DFT results

Task: estimate the DFT (PBEsol) result for a neutral Si vacancy (5-fold site) in La2Ir4GaSi3 in P-4m2 (30-atom cell).
Answer: density of states within about 0.4 eV of the Fermi energy 0.500 states/eV per atom

Task: estimate the DFT (r2SCAN) result for the W_Ta[0] defect (site 1 of 2) in Mo1 P3 Ta1 W1 in No. 25 (cell size N_atoms = 48).
Answer: density of states within about 0.4 eV of the Fermi energy 0.361 states/eV per atom

Q: What does r²SCAN+SOC give for Cd substituting for Ga in Sr2RuGa6 in P-3 (1 in 18)?
A: The density of states within about 0.4 eV of the Fermi energy is 0.425 states/eV per atom.

Task: estimate the WC result for Ca1 Co1 Si1 in No. 129.
Answer: density of states within about 0.4 eV of the Fermi energy 0.608 states/eV per atom

Task: estimate the hybrid DFT (HSE06) result for the H_i[0] defect in In2 N1 Ni6 in No. 123 (cell size N_atoms = 36).
Answer: density of states within about 0.4 eV of the Fermi energy 0.377 states/eV per atom

Task: estimate the r²SCAN+SOC result for the V_Mo[0] defect in Be12 Mo1 in No. 139 (cell size N_atoms = 52).
Answer: density of states within about 0.4 eV of the Fermi energy 0.165 states/eV per atom

Q: What does r²SCAN+rVV10 give for the Co_Mn defect in Mn1 Ni3 in No. 194 (1/6 substitution)?
A: The density of states within about 0.4 eV of the Fermi energy is 0.673 states/eV per atom, the spin polarization P close to the Fermi level is -48.19 %, the net spin magnetic moment per cell is 32.54 μ_B and the maximum atom-resolved spin moment is 3.621 μ_B.

Task: estimate the DFT (PBEsol) result for the Pt_Mn[0] defect (next to 4 Mn, 6 Ni and 2 Pt) in Fe3 Mn3 Ni4 Pt2 in No. 10 (cell size N_atoms = 36).
Answer: density of states within about 0.4 eV of the Fermi energy 0.928 states/eV per atom, spin polarization P close to the Fermi level -17.97 %, net spin magnetic moment per cell 38.45 μ_B and maximum atom-resolved spin moment 3.180 μ_B

Task: estimate the N12 result for Ge4 Ta3 Ti3 in No. 5.
Answer: density of states within about 0.4 eV of the Fermi energy 0.428 states/eV per atom

Q: What does SOGGA give for TiNbCo2Cu in Pmc21?
A: The density of states within about 0.4 eV of the Fermi energy is 0.860 states/eV per atom.

Task: estimate the rev-vdW-DF2 result for TaMo3Se6Te2 in P-6m2.
Answer: density of states within about 0.4 eV of the Fermi energy 0.275 states/eV per atom

Task: estimate the OFR2 result for the C_O defect (next to 2 Cu and 1 Mo) in CuMoO4-III (1/16 substitution) (remark: not the ground state).
Answer: density of states within about 0.4 eV of the Fermi energy 0.281 states/eV per atom, spin polarization P close to the Fermi level -29.16 %, net spin magnetic moment per cell 1.306 μ_B and maximum atom-resolved spin moment 0.516 μ_B

Q: What does DFT (r2SCAN) give for the Ir_Co defect in Heusler TiCo2Al in No. 225 (1/16 substitution)?
A: The density of states within about 0.4 eV of the Fermi energy is 0.331 states/eV per atom, the spin polarization P close to the Fermi level is 88.95 %, the net spin magnetic moment per cell is 7.999 μ_B and the maximum atom-resolved spin moment is 0.910 μ_B.

Q: What does r²SCAN+SOC give for C1 Ge2 La2 Ru2 in No. 12?
A: The density of states within about 0.4 eV of the Fermi energy is 0.479 states/eV per atom.

Q: What does SCAN+rVV10 give for a neutral Al-on-Pd antisite in Ca3Pd4Al4 in I-42m (33-atom cell)?
A: The density of states within about 0.4 eV of the Fermi energy is 0.420 states/eV per atom.

Q: What does WC give for the C_N defect (next to 3 Nb and 3 Ta) in N3 Nb1 Ta1 V1 in No. 156 (16.7% C-doped)?
A: The density of states within about 0.4 eV of the Fermi energy is 0.326 states/eV per atom.

Task: estimate the hybrid DFT (HSE06) result for Ag4 Ca2 Ga3 Zn1 in No. 21.
Answer: density of states within about 0.4 eV of the Fermi energy 0.389 states/eV per atom

Task: estimate the rev-vdW-DF2 result for the Ir_Pt defect in Al4 Pt3 Rh1 in No. 146 (1/12 substitution).
Answer: density of states within about 0.4 eV of the Fermi energy 0.428 states/eV per atom

Q: What does HISS give for As substituting for Si in V2WSi2 in P4/mbm (1 in 12)?
A: The density of states within about 0.4 eV of the Fermi energy is 0.384 states/eV per atom.

Task: estimate the OFR2 result for the Ga_Al defect in Al2 La3 Mg1 in No. 123 (1/8 substitution).
Answer: density of states within about 0.4 eV of the Fermi energy 0.757 states/eV per atom

Q: What does DFT (PBEsol) give for a neutral C vacancy in RuCo2AlC in P4/mmm (30-atom cell)?
A: The density of states within about 0.4 eV of the Fermi energy is 0.875 states/eV per atom, the net spin magnetic moment per cell is 0.000 μ_B and the maximum atom-resolved spin moment is 0.000 μ_B.

Task: estimate the DFT (r2SCAN) result for F substituting for O (site 7 of 8) in CaLa3Ti4O12 in Pm (1 in 24).
Answer: density of states within about 0.4 eV of the Fermi energy 0.429 states/eV per atom

Q: What does DFT (r2SCAN) give for Li substituting for Pd in CaPdAgZn in R3m (1 in 8)?
A: The density of states within about 0.4 eV of the Fermi energy is 0.392 states/eV per atom.

Q: What does hybrid DFT (HSE06) give for the Bi_Ru defect in marcasite-type RuN2 (1/8 substitution)?
A: The density of states within about 0.4 eV of the Fermi energy is 0.215 states/eV per atom.